According to r2SCAN, Ag₂MgGeTe₄ in I4̄ has an electronic permittivity by r2SCAN of 9.85.
According to r2SCAN+rVV10, KBaNbS4 in Pnma has an energy of the cheapest swap of two unlike atoms of 0.26 eV.